Compound	Symmetry	System	Method	Remark	Onset of strong absorption (10 per μm) [eV]
KCO<sub>2</sub>H	Cmcm	(100) plane strained biaxially by +2%, remaining dimensions unchanged	r²SCANh	doubtful: the result may owe much to the strain of another method's geometry	7.046